Formula  Space group  Theory  Computed band gap [eV]
Cu$_3$AgAl$_4$O$_8$  R-3m, rhombohedral  DFT (PBEsol)  1.76